| compound | symmetry | system | theory | remark | result |
|---|---|---|---|---|---|
| tetragonal LaOs₂Si₂ | #139 | structure optimized with r2SCAN | PBEsol | - | G/A (ballistic) across (001) 0.656 ×10¹⁵ S/m²; G/A (ballistic) across (100) 0.391 ×10¹⁵ S/m²; G/A (ballistic) across (110) 0.401 ×10¹⁵ S/m²; G/A (ballistic) across (101) 0.445 ×10¹⁵ S/m²; G/A (ballistic) across (111) 0.409 ×10¹⁵ S/m² |
| NbRh3 | P63/mmc | - | r2SCAN+SOC | not checked against measurements | G/A (ballistic) across (0001) 0.791 ×10¹⁵ S/m²; G/A (ballistic) across (101̄0) 0.734 ×10¹⁵ S/m²; G/A (ballistic) across (112̄0) 0.729 ×10¹⁵ S/m²; G/A (ballistic) across (101̄1) 0.847 ×10¹⁵ S/m²; mean ballistic G/A, averaged over all planes 0.802 ×10¹⁵ S/m² |
| TaZn2 | P63/mmc | r2SCAN structure | r2SCAN | - | G/A (ballistic) across (0001) 0.319 ×10¹⁵ S/m²; G/A (ballistic) across (101̄0) 0.251 ×10¹⁵ S/m²; G/A (ballistic) across (112̄0) 0.247 ×10¹⁵ S/m²; G/A (ballistic) across (101̄1) 0.270 ×10¹⁵ S/m² |
| hexagonal La₂B₃Cl | #187 | structure optimized with r2SCAN | HSE06 | - | G/A (ballistic) across (0001) 0.185 ×10¹⁵ S/m²; G/A (ballistic) across (101̄0) 0.136 ×10¹⁵ S/m²; G/A (ballistic) across (112̄0) 0.136 ×10¹⁵ S/m²; G/A (ballistic) across (101̄1) 0.167 ×10¹⁵ S/m² |
| hexagonal Zr₅AlPb₃ | #193 | structure optimized with r2SCAN | PBEsol | - | G/A (ballistic) across (0001) 0.487 ×10¹⁵ S/m²; G/A (ballistic) across (101̄0) 0.216 ×10¹⁵ S/m²; G/A (ballistic) across (112̄0) 0.217 ×10¹⁵ S/m²; G/A (ballistic) across (101̄1) 0.417 ×10¹⁵ S/m² |
| LiIrB | Fddd | r2SCAN structure, axes a < b < c | HSE06 | - | G/A (ballistic) across (001) 0.0775 ×10¹⁵ S/m²; G/A (ballistic) across (100) 0.110 ×10¹⁵ S/m²; G/A (ballistic) across (010) 0.133 ×10¹⁵ S/m²; G/A (ballistic) across (110) 0.123 ×10¹⁵ S/m²; G/A (ballistic) across (101) 0.112 ×10¹⁵ S/m²; G/A (ballistic) across (011) 0.120 ×10¹⁵ S/m² |
| cubic La₄MgIr | #216 | structure optimized with r2SCAN | r2SCAN | - | G/A (ballistic) across (001) 0.170 ×10¹⁵ S/m²; G/A (ballistic) across (110) 0.166 ×10¹⁵ S/m²; G/A (ballistic) across (111) 0.168 ×10¹⁵ S/m² |
| tetragonal CaNiN | #131 | structure optimized with r2SCAN | r2SCAN | - | G/A (ballistic) across (001) 0.0653 ×10¹⁵ S/m²; G/A (ballistic) across (100) 0.604 ×10¹⁵ S/m²; G/A (ballistic) across (110) 0.737 ×10¹⁵ S/m²; G/A (ballistic) across (101) 0.542 ×10¹⁵ S/m²; G/A (ballistic) across (111) 0.695 ×10¹⁵ S/m² |
| La2Sn5 | Cmmm | r2SCAN structure, axes a < c < b | r2SCAN+SOC | - | G/A (ballistic) across (001) 0.265 ×10¹⁵ S/m²; G/A (ballistic) across (100) 0.285 ×10¹⁵ S/m²; G/A (ballistic) across (010) 0.171 ×10¹⁵ S/m²; G/A (ballistic) across (110) 0.284 ×10¹⁵ S/m²; G/A (ballistic) across (101) 0.265 ×10¹⁵ S/m²; G/A (ballistic) across (011) 0.265 ×10¹⁵ S/m² |
| orthorhombic Y₂Ni₂In | #65 | crystal structure from r2SCAN, cell edges c, a, b in order of increasing length | PBEsol | - | G/A (ballistic) across (111) 0.622 ×10¹⁵ S/m² |
| orthorhombic Ni₅Ga₃ | #65 | with lattice parameters ordered a < b | LAK | not checked against measurements | G/A (ballistic) across (001) 0.582 ×10¹⁵ S/m²; G/A (ballistic) across (100) 0.643 ×10¹⁵ S/m²; G/A (ballistic) across (010) 0.466 ×10¹⁵ S/m²; G/A (ballistic) across (110) 0.561 ×10¹⁵ S/m²; G/A (ballistic) across (101) 0.587 ×10¹⁵ S/m²; G/A (ballistic) across (011) 0.570 ×10¹⁵ S/m² |
| Ru2B3 | P63/mmc | - | r2SCAN+SOC | not checked against measurements | G/A (ballistic) across (0001) 0.338 ×10¹⁵ S/m²; G/A (ballistic) across (101̄0) 0.505 ×10¹⁵ S/m²; G/A (ballistic) across (112̄0) 0.537 ×10¹⁵ S/m²; G/A (ballistic) across (101̄1) 0.517 ×10¹⁵ S/m²; mean ballistic G/A, averaged over all planes 0.507 ×10¹⁵ S/m² |
| ZrSi2 | Cmcm | - | HSE06 | not checked against measurements | G/A (ballistic) across (111) 0.341 ×10¹⁵ S/m²; mean ballistic G/A, averaged over all planes 0.310 ×10¹⁵ S/m² |
| D022 HfGa₃ | #139 | structure optimized with r2SCAN | HSE06 | - | G/A (ballistic) across (001) 0.457 ×10¹⁵ S/m²; G/A (ballistic) across (100) 0.522 ×10¹⁵ S/m²; G/A (ballistic) across (110) 0.479 ×10¹⁵ S/m²; G/A (ballistic) across (101) 0.520 ×10¹⁵ S/m²; G/A (ballistic) across (111) 0.481 ×10¹⁵ S/m² |
| hexagonal LuPtAs | #194 | structure optimized with r2SCAN | LAK | - | G/A (ballistic) across (0001) 0.342 ×10¹⁵ S/m²; G/A (ballistic) across (101̄0) 0.184 ×10¹⁵ S/m²; G/A (ballistic) across (112̄0) 0.179 ×10¹⁵ S/m²; G/A (ballistic) across (101̄1) 0.208 ×10¹⁵ S/m² |
| hexagonal LiHg₃ | #194 | structure optimized with r2SCAN | r2SCAN+SOC | - | G/A (ballistic) across (0001) 0.610 ×10¹⁵ S/m²; G/A (ballistic) across (101̄0) 0.490 ×10¹⁵ S/m²; G/A (ballistic) across (112̄0) 0.505 ×10¹⁵ S/m²; G/A (ballistic) across (101̄1) 0.587 ×10¹⁵ S/m² |
| hexagonal Ir₆Sn₅B₂ | #189 | structure optimized with r2SCAN | r2SCAN | - | G/A (ballistic) across (0001) 0.337 ×10¹⁵ S/m²; G/A (ballistic) across (101̄0) 0.222 ×10¹⁵ S/m²; G/A (ballistic) across (112̄0) 0.229 ×10¹⁵ S/m²; G/A (ballistic) across (101̄1) 0.278 ×10¹⁵ S/m² |
| orthorhombic LaPtGa | #62 | r2SCAN-relaxed structure, b < a < c | LAK | - | G/A (ballistic) across (001) 0.291 ×10¹⁵ S/m²; G/A (ballistic) across (100) 0.308 ×10¹⁵ S/m²; G/A (ballistic) across (010) 0.336 ×10¹⁵ S/m²; G/A (ballistic) across (110) 0.346 ×10¹⁵ S/m²; G/A (ballistic) across (101) 0.306 ×10¹⁵ S/m²; G/A (ballistic) across (011) 0.333 ×10¹⁵ S/m² |
| hexagonal BaAg₂ | #191 | structure optimized with r2SCAN | r2SCAN+SOC | - | G/A (ballistic) across (0001) 0.226 ×10¹⁵ S/m²; G/A (ballistic) across (101̄0) 0.347 ×10¹⁵ S/m²; G/A (ballistic) across (112̄0) 0.349 ×10¹⁵ S/m²; G/A (ballistic) across (101̄1) 0.325 ×10¹⁵ S/m² |
| Y5Pd2In4 | Pbam | r2SCAN structure, axes c < a < b | r2SCAN+SOC | - | G/A (ballistic) across (001) 0.398 ×10¹⁵ S/m²; G/A (ballistic) across (100) 0.252 ×10¹⁵ S/m²; G/A (ballistic) across (010) 0.180 ×10¹⁵ S/m²; G/A (ballistic) across (110) 0.245 ×10¹⁵ S/m²; G/A (ballistic) across (101) 0.396 ×10¹⁵ S/m²; G/A (ballistic) across (011) 0.396 ×10¹⁵ S/m² |
| trigonal YGaI | #164 | structure optimized with r2SCAN | r2SCAN+SOC | without dispersion, so weakly bound layers or chains may lie too far apart | G/A (ballistic) across (0001) 0.0298 ×10¹⁵ S/m²; G/A (ballistic) across (101̄0) 0.0827 ×10¹⁵ S/m²; G/A (ballistic) across (112̄0) 0.0823 ×10¹⁵ S/m²; G/A (ballistic) across (101̄1) 0.0808 ×10¹⁵ S/m² |
| tetragonal YNi₄As₂ | #136 | structure optimized with r2SCAN | PBEsol | - | G/A (ballistic) across (001) 0.552 ×10¹⁵ S/m²; G/A (ballistic) across (100) 0.362 ×10¹⁵ S/m²; G/A (ballistic) across (110) 0.366 ×10¹⁵ S/m²; G/A (ballistic) across (101) 0.524 ×10¹⁵ S/m²; G/A (ballistic) across (111) 0.503 ×10¹⁵ S/m² |
| orthorhombic W₂OsB₂ | #58 | crystal structure from r2SCAN, cell edges c, a, b in order of increasing length | PBEsol | - | G/A (ballistic) across (001) 0.658 ×10¹⁵ S/m²; G/A (ballistic) across (100) 0.426 ×10¹⁵ S/m²; G/A (ballistic) across (010) 0.519 ×10¹⁵ S/m²; G/A (ballistic) across (110) 0.470 ×10¹⁵ S/m²; G/A (ballistic) across (101) 0.621 ×10¹⁵ S/m²; G/A (ballistic) across (011) 0.648 ×10¹⁵ S/m² |
| C15 NaAu₂ | - | structure optimized with r2SCAN | r2SCAN | - | G/A (ballistic) across (001) 0.495 ×10¹⁵ S/m²; G/A (ballistic) across (110) 0.494 ×10¹⁵ S/m²; G/A (ballistic) across (111) 0.468 ×10¹⁵ S/m² |